First-principles data

compound & symmetry & system & expt. & method & remark & result \\
\hline
HfZrAlSi & Amm2 & - & - & DFT (PBEsol) & - & average volume per atom 18.0 Å³ per atom \\
GeBrCl2 & C2/c & - & - & r2SCAN+rVV10 & - & intraband plasma frequency for a-axis polarisation 1.89 eV; plasma frequency for light polarized along b 2.18 eV; ωp,c 2.43 eV; intraband plasma frequency maximised over crystal directions 2.44 eV \\
Y3NiRh2 & P-3m1 & - & - & r2SCAN meta-GGA & - & average volume per atom 19.8 Å³ per atom \\
InSn4Sb7 & P-3m1 & - & - & r2SCAN+rVV10 & - & average interband ε2 from 800 to 2500 nm 115.0; average 700–1350 nm optical absorption per particle volume for a small spherical nanoparticle in water 1.5 μm² per μm³; average 400–700 nm optical absorption per particle volume for a small spherical nanoparticle in water 6.1 μm² per μm³ \\
Sr3Hg2H4 & I4/mmm & - & - & r2SCAN meta-GGA & - & minimum ħω_p over polarizations 1.73 eV; ratio of the two largest principal plasma energies (smaller/larger) 1; solar absorption efficiency of a flat surface 61 %; visible light transmission (VLT) at 200 nm film thickness 0.00 %; Q_LSP (−ε′/ε″) at 555 nm 0.00; reflectivity R(λ = 555 nm) 46 % \\
BaSrPtZn & R3m & - & - & rev-vdW-DF2 & - & E_form -0.60 eV/atom \\
SnSb4As3 & R3m & - & - & r2SCAN, from the Fermi surface & - & ⟨ωp⟩ 3.27 eV \\
YTe2S & Cmcm & - & - & r2SCAN+rVV10 & - & average volume per atom 26.7 Å³ per atom \\
RuTeSe & P213 & - & - & HSE06 hybrid DFT & - & theoretical energy gap 1.16 eV \\
RuIr2ZnGa2Ge2 & Pnna & - & - & Boltzmann equation in the hybrid HSE06 & - & relative coherence contribution to the lattice thermal conductivity at room temperature (BTE, HSE06) 17.85 %; mean phonon Γ/ω (HSE06, 300 K) 2.2 % \\
Li2NbVS4 & Pmma & - & - & r2SCAN+rVV10 with independent particles and HSE06's gap, where absorption reaches 1 per μm & by direct transitions alone, 0.28 eV above the indirect gap & photon energy at which the absorption coefficient reaches 1 μm⁻¹ 1.49 eV \\
DyZnGa & P63mc & - & - & DFT (PBEsol) & - & room-temperature resistivity 18.6 μΩ cm \\
Cs4BaSr3As4O12 & R3 & - & - & r2SCAN meta-GGA & - & bulk modulus K 32 GPa \\
CaPo & P63/mmc & - & - & r2SCAN+rVV10 & - & net magnetization 0.00 μB/atom \\
monoclinic Cu2GeS3 & Cc & - & - & r2SCAN meta-GGA & - & lattice contribution to the thermal conductivity at room temperature, maximized over direction (Boltzmann equation, r2SCAN functional) 6.39 W/mK \\
LiBaN & Pnma & - & - & r2SCAN+rVV10 & - & net magnetization 0.00 μB/atom \\
Nb2InN & P63/mmc & spin-orbit: if heavy & - & r2SCAN meta-GGA & - & logarithmic average phonon frequency ω_log in r2SCAN, including any spin-orbit correction 18.8 meV; defect-free London length λL calculated with r2SCAN, including the spin-orbit correction if any 55 nm; clean-limit coherence length (r2SCAN, with any SOC correction) 36 nm; r2SCAN pairing gap variation over the Fermi surface, with spin-orbit correction if any 40 %; λ⟨ω²⟩ (r2SCAN, with any SOC correction) 748 meV²; defect-free depairing current density jdp 94 MA/cm² \\
Ag6GeSi2O9 & P212121 & - & - & r2SCAN meta-GGA & - & average volume per atom 13.6 Å³ per atom \\
CdInTeI & R3m & - & - & r2SCAN+rVV10 & - & average volume per atom 37.8 Å³ per atom \\
KMo2O4 & P-1 & temperature: 900, bands: hse06, carriers: electrons, doping: 19 & - & strained cells' stresses (r2SCAN) & - & input longitudinal modulus for the AMSET calculation 159 GPa \\
Zr2Ru3SiTe & R3m & - & - & r2SCAN meta-GGA & - & average volume per atom 17.3 Å³ per atom \\
CdGa2GeAs4 & Pmn21 & wavelength: 850, thickness: 800, diameter: 10, bias: 2.8, gap: HSE06, bands: hse06 & - & a photodiode's simulation (drift-diffusion, with HSE06's gap and carriers and r2SCAN+rVV10's spectrum) & - & photodetector bandwidth 83.28 GHz; quantum efficiency at a wavelength of 850 nm 91 %; bandwidth-efficiency product 75.73 GHz; saturation current density J_sat 30093.7 A/cm² \\
Bi8Te9 & R-3m & - & - & Meep, on r2SCAN+rVV10 & - & polarization extinction ratio (PER) of the wire grid at 248 nm 9.3 dB; transmission of the wire grid at 248 nm 37 % \\
MoO3 & R3c & - & MoO3 (orthorhombic MoO3 type, Pnma): formation enthalpy = -180.3 kcal/mol (298 K) & r2SCAN meta-GGA & - & E_form -2.06 eV/atom \\
AlCr(BO3)2 & R-3 & temperature: 300 & - & Boltzmann equation in r2SCAN+U & - & average phonon linewidth-to-frequency ratio at room temperature from the Boltzmann transport equation with r2SCAN+U 0.56 %; κC/(κP + κC) at room temperature (r2SCAN+U phonon BTE) 0.81 % \\
BaMg2Ag4 & I4/mmm & - & - & r2SCAN, from the optical spectrum & - & intraband plasma frequency 4.09 eV \\
orthorhombic CdSnN2 & - & - & - & r2SCAN+rVV10 & - & mass density 6.96 g cm⁻³; E_hull (compound itself excluded from the hull) 73 meV per atom; cohesive energy 3.55 eV/atom \\
Ti5Si3C & P63/mcm & (10-10) surface & - & r2SCAN meta-GGA & - & E_vac − EF 4.57 eV \\
InTaSe2 & P-6m2 & - & - & r2SCAN meta-GGA & - & E_form -0.75 eV/atom \\
Ga2Te5 & P4/nnc & temperature: 300 & - & r2SCAN+rVV10 & - & κL,c(300 K) from DFT (r2SCAN) + phonon BTE 1.88 W/mK \\
rock salt SrTe & Fm-3m & - & density = 4.83 g/cm³ (rock-salt), cohesive energy = 660 kJ/mol (heats of formation) & r2SCAN+rVV10 & - & mass density 4.83 g cm⁻³; E_hull (compound itself excluded from the hull) -338 meV per atom; cohesive energy 4.26 eV/atom \\
TiTaC2 & P42/mmc & - & - & r2SCAN meta-GGA & - & mass density 9.86 g cm⁻³; E_hull (compound itself excluded from the hull) -2 meV per atom; cohesive energy 7.87 eV/atom; total DOS at the Fermi energy 0.28 per eV per atom \\